We ran r2SCAN ΔSCF on r2SCAN+rVV10 geometries on a surface Zn atom (bonded to 3 O, and to C of the adsorbate; 1.0 Å below the adsorbate-free surface's top heavy atom) beside reacted AlEt3 (split into C4H10Al (on O) and C2H5 (on Zn)) on hydroxylated wurtzite ZnO(0001), with 5.6 bridging OH per nm² (coverage 0.92 per nm²) (remark: its lab check passed, but had no case like this; the slab has an unscreened polarization field; the slab's own field lowers the top's lines by roughly 0.2 eV against the substrate's; other products may be lower) and found that its Zn 2p3/2 relative binding energy (substrate line set to zero) is -0.33 eV and its initial-state component of the Zn 2p3/2 binding energy shift with respect to the substrate line is -0.08 eV.